* isolated slab with 6 metal-atom layers built from bulk P42/nmc Hf0.5Zr0.5O2 in the (101) orientation, indexed on a 3.6 × 3.6 × 5.2 Å cell, Hf and Zr in alternate planes, with 2 H2O taken up on each face, doped with 1 Sr for Hf and 1 O vacancy per 45 Å² cell, dopants in the outermost cation layer at the face with the higher vacuum level before doping: one-shot HSE06 on r²SCAN+rVV10 orbitals and geometries (remark: the same calculation in r2SCAN+rVV10 missed its lab check) dopant segregation energy referenced to the mid-film site, negative when segregation is favored -1.317 eV per Sr
* unsupported 6-cation-layer ZrO2 (001) slab cleaved from the monoclinic P21/c phase, 2×1 cell, bare, doped with 1 Sr for Zr and 1 O vacancy per 54 Å² cell, dopants in the second cation layer: r²SCAN+rVV10 (remark: this method missed its lab check; the doped film is only metastable with the dopants in the middle) dopant segregation energy referenced to the mid-film site, negative when segregation is favored -0.657 eV per Sr
* isolated TiO2(101) slab of 6 cation layers cleaved from bulk anatase (I41/amd), 2×1 cell, bare, doped with 1 Sr for Ti and 1 O vacancy per 39 Å² cell, dopants in the outermost cation layer: r²SCAN on r²SCAN+rVV10 geometries (remark: the same calculation in r2SCAN+rVV10 missed its lab check; includes a lasting rearrangement of the host) dopant segregation energy referenced to the mid-film site, negative when segregation is favored -1.376 eV per Sr